DFT results

With hybrid DFT (HSE06), we obtain for CoFe2P6 (space group P-1) (wavelength: 248) an index of refraction at λ = 248 nm (HSE06) of 3.69 and a HSE06 birefringence at 248 nm of 0.422. With DFT (r2SCAN), we obtain for MgZn2N2 (space group P-3m1) a max. principal κL (300 K, BTE, r2SCAN) of 3.77 W m-1 K-1, an isotropic average of the lattice thermal conductivity tensor at 300 K without isotopic disorder (phonon Boltzmann equation, r2SCAN meta-GGA) of 3.68 W m-1 K-1, a 4ph scattering rate Γ_4ph normalised by the total rate for heat-carrying modes at 300 K (BTE with r2SCAN force constants) of 23.4 %, a phonon mean free path at which the normalized cumulative κL reaches 0.5 (BTE with r2SCAN, T = 300 K) of 6.1 nm, a lattice thermal conductivity along the a axis at 300 K from the Boltzmann transport equation with r2SCAN of 3.60 W m-1 K-1 and a κph(300 K) parallel to b from the Peierls–Boltzmann equation at the r²SCAN level of 3.60 W m-1 K-1. When InS (β, orthorhombic, Pnnm) is measured, the band gap is 2.07 eV (indirect). Calculations on InS (space group P63mc) with hybrid DFT (HSE06) yield a calculated energy gap of 1.57 eV. With hybrid DFT (HSE06), we obtain for Hf2TiO3 (space group P-62m) a V/N of 11.8 A^3/atom. With Boltzmann equation in the hybrid HSE06, with Si's mass set to 72.6, we obtain for BeO3Si (space group Aem2) (temperature: 300, grain: 20, mass of: Si, mass: 72.6) a direction-averaged κL (20 nm grains, 300 K, HSE06 phonon BTE, one element's mass modified) of 8.81 W m-1 K-1. With DFT (r2SCAN), we obtain for a GeLa4O14Sn3(10-17) slab (space group R-3m) (remark: may be polar) an E_surf of 1.35 J m-2. With hybrid DFT (HSE06), we obtain for Cs4BeBi2 (space group R-3m) a calculated energy gap of 1.26 eV. With DFT (r2SCAN), we obtain for a B2Hf2Re(201) slab (space group P4/mbm) an E_vac − EF of 4.29 eV. Calculations on Ga2InO6Sn (space group Pnnm) with DFT (r2SCAN) yield a ρ of 6.55 g cm⁻³, an energy relative to competing phases of 135 meV atom⁻¹, an E_coh of 4.63 eV per atom and a density of states at the Fermi level of 0.08 per eV per atom. With DFT (r2SCAN), we obtain for Cu2LaP2 (space group I4/mmm) a V/N of 17.1 A^3/atom. With DFT (PBEsol), we obtain for B5Mo6 (space group Amm2) a ρ of 8.78 g cm⁻³, an energy relative to competing phases of 59 meV atom⁻¹ and a density of states at the Fermi level of 0.56 per eV per atom. With r2SCAN+rVV10, we obtain for KTa3Te3 (space group P63/m) a net magnetic moment μ of 0.00 μB per atom. Calculations on AlOTi2 (space group P63/mmc) with DFT (r2SCAN) yield an E_form of -1.60 eV per atom. With hybrid DFT (HSE06), we obtain for Cs3HfLiO4 (space group P21/m) a net magnetic moment μ of 0.00 μB per atom. With HSE06+D3, we obtain for Na2S (space group P63/mmc) a net magnetic moment μ of 0.00 μB per atom. With DFT (r2SCAN), we obtain for N2ScZr (space group P42/mmc) an E_form of -2.10 eV per atom. With hybrid DFT (HSE06), we obtain for AgInSiTe4 (space group I-4) a calculated Eg^dir of 1.87 eV. With DFT (r2SCAN), we obtain for Nb3Ni2V (space group Fmm2) a ρ of 8.27 g cm⁻³, an energy relative to competing phases of 61 meV atom⁻¹, an E_coh of 5.66 eV per atom and a density of states at the Fermi level of 1.00 per eV per atom. With DFT (r2SCAN), we obtain for BLaMoO6 (space group P21) a ρ of 4.90 g cm⁻³, an energy relative to competing phases of 1 meV atom⁻¹ and an E_coh of 6.47 eV per atom. With DFT (r2SCAN), we obtain for FeMn4Te5 (space group R-3m) an E_form of -0.41 eV per atom. With DFT (r2SCAN), we obtain for Ti3BeB5 (space group Pmma) a calculated energy gap of 0.00 eV. With r2SCAN+rVV10, we obtain for the (100) surface of BiInS (space group C2/m) an E_surf of 0.18 J m-2. Calculations on Co3Pt (space group Pmmn) with DFT (r2SCAN) yield an E_form of -0.09 eV per atom. With DFT (r2SCAN), we obtain for a Hf3N16Sc8ZnZr4(10-14) slab (space group R-3m) an E_surf of 1.49 J m-2.